We ran DFT-HSE06 on H at an interstitial site in cubic Sr6TiO8 (space group Fm-3m) and found that its transition level above valence band (+1/-1) is 3.66 eV and its transition level below conduction band (+1/-1) is 1.09 eV.
We ran r²SCAN with HSE06 band edges on a Ba vacancy defect in high-temperature BaSiO3 (remark: further charges may be stable) and found that its transition level above valence band (-1/-2) is 1.95 eV and its transition level below conduction band (-1/-2) is 4.43 eV.